DFT results

DFT-LDA gives Lu-substituted wurtzite AlN (8.33% cation-site substitution) ((0001) film at +2% biaxial strain, one quasi-random Al44Lu4N48 cell, single domain) (remark: not checked against measurements) an e33 piezoelectric coefficient of 2.35 C/m², an e31 piezoelectric coefficient of -0.63 C/m², an e15 piezoelectric coefficient of -0.21 C/m² and an e31,eff of a substrate-clamped thin film of -1.68 C/m². DFT-LDA gives Y-substituted wurtzite GaN (33.3% cation-site substitution) ((0001) film at +2% biaxial strain, one quasi-random Ga32Y16N48 cell, single domain) (remark: not checked against measurements) an e33 piezoelectric coefficient of 2.29 C/m², an e31 piezoelectric coefficient of -0.60 C/m², an e15 piezoelectric coefficient of -0.25 C/m² and an e31,eff of a substrate-clamped thin film of -1.88 C/m². DFT-LDA predicts that wurtzite GaN with B on 8.33% of the cation sites ((0001) film at +1% biaxial strain, one quasi-random Ga44B4N48 cell, single domain) (remark: not checked against measurements) has an e33 piezoelectric coefficient of 0.83 C/m², an e31 piezoelectric coefficient of -0.33 C/m², an e15 piezoelectric coefficient of -0.23 C/m² and an e31,eff of a substrate-clamped thin film of -0.54 C/m². DFT (PBEsol) predicts that Hf0.5Zr0.5O2:Mg (Pca2₁, 3.12% cation-site substitution, 1.56% of O sites vacant for charge balance) ((001) film at +3% biaxial strain, one quasi-random Zr16Hf15MgO63 cell, single domain, axis 1 the long one and 3 along the polarization as counted from fluorite) (remark: not checked against measurements) has an e33 piezoelectric coefficient of -2.32 C/m², an e31 piezoelectric coefficient of -3.77 C/m², an e32 piezoelectric coefficient of -2.27 C/m², an e15 piezoelectric coefficient of -0.74 C/m² and an e24 piezoelectric coefficient of 0.36 C/m². r2SCAN meta-GGA gives ZrO2 in the polar orthorhombic phase (space group Pca2_1, No. 29) with uncompensated V_O on 3.12% of O sites ((111) film at +2% biaxial strain, Zr32O62 cell, single domain, axis 1 the long one and 3 along the polarization as counted from fluorite) (remark: not checked against measurements) an e33 piezoelectric coefficient of -1.86 C/m², an e31 piezoelectric coefficient of -2.61 C/m², an e32 piezoelectric coefficient of -2.08 C/m², an e15 piezoelectric coefficient of -0.42 C/m² and an e24 piezoelectric coefficient of 0.73 C/m². HSE06 hybrid DFT gives the polar Pca2₁ phase of Hf0.5Zr0.5O2 with 3.12 cat.% Gd and 3.12 cat.% Ta (stress-free, one quasi-random Hf15Zr15GdTaO64 cell, single domain, axis 1 the long one and 3 along the polarization as counted from fluorite) (remark: not checked against measurements) an e33 piezoelectric coefficient of -1.41 C/m², an e31 piezoelectric coefficient of -2.11 C/m², an e32 piezoelectric coefficient of -1.62 C/m², an e15 piezoelectric coefficient of -0.34 C/m² and an e24 piezoelectric coefficient of 0.60 C/m². r2SCAN+rVV10 predicts that Si-doped polar orthorhombic HfO2 (Pca2₁) with Si on 6.25% of cation sites ((111) film at +1% biaxial strain, one quasi-random Hf30Si2O64 cell, single domain, axis 1 the long one and 3 along the polarization as counted from fluorite) (remark: not checked against measurements) has an e33 piezoelectric coefficient of -2.23 C/m², an e31 piezoelectric coefficient of -3.06 C/m², an e32 piezoelectric coefficient of -1.73 C/m², an e15 piezoelectric coefficient of -0.75 C/m² and an e24 piezoelectric coefficient of 0.73 C/m². DFT-LDA predicts that wurtzite Al0.75Sc0.25N with La on 16.7% of the cation sites ((0001) film at 0% biaxial strain, one quasi-random Al28Sc12La8N48 cell, single domain) (remark: not checked against measurements) has an e33 piezoelectric coefficient of 2.27 C/m², an e31 piezoelectric coefficient of -0.76 C/m², an e15 piezoelectric coefficient of -0.61 C/m² and an e31,eff of a substrate-clamped thin film of -2.12 C/m². DFT (PBEsol) gives polar orthorhombic (Pca21) Hf0.5Zr0.5O2 with Ba on 6.25% of the cation sites and compensating vacancies on 3.12% of the O sites ((111) film at -2% biaxial strain, one quasi-random Hf15Zr15Ba2O62 cell, single domain, axis 1 the long one and 3 along the polarization as counted from fluorite) (remark: not checked against measurements) an e33 piezoelectric coefficient of -2.83 C/m², an e31 piezoelectric coefficient of -1.45 C/m², an e32 piezoelectric coefficient of -2.96 C/m², an e15 piezoelectric coefficient of -0.37 C/m² and an e24 piezoelectric coefficient of 0.56 C/m². r2SCAN meta-GGA predicts that wz-AlN:Ca,Hf with 8.33% Ca and 8.33% Hf as percentages of all cation sites ((0001) film at -3% biaxial strain, one quasi-random Al40Ca4Hf4N48 cell, single domain) (remark: not checked against measurements) has an e33 piezoelectric coefficient of 1.01 C/m², an e31 piezoelectric coefficient of -0.73 C/m², an e15 piezoelectric coefficient of -0.57 C/m² and an e31,eff of a substrate-clamped thin film of -1.07 C/m². r2SCAN+rVV10 predicts that wurtzite AlN with Mg on 2.08% of the cation sites and O on 2.08% of the anion sites (stress-free, one quasi-random Al47MgN47O cell, single domain) (remark: not checked against measurements) has an e33 piezoelectric coefficient of 1.53 C/m², an e31 piezoelectric coefficient of -0.61 C/m², an e15 piezoelectric coefficient of -0.32 C/m² and an e31,eff of a substrate-clamped thin film of -1.05 C/m². r2SCAN meta-GGA gives wz-AlN:Mg,Ta with 25% Mg and 12.5% Ta as percentages of all cation sites ((0001) film at 0% biaxial strain, one quasi-random Al30Mg12Ta6N48 cell, single domain) (remark: not checked against measurements) an e33 piezoelectric coefficient of 1.96 C/m², an e31 piezoelectric coefficient of -0.53 C/m², an e15 piezoelectric coefficient of -0.25 C/m² and an e31,eff of a substrate-clamped thin film of -1.45 C/m².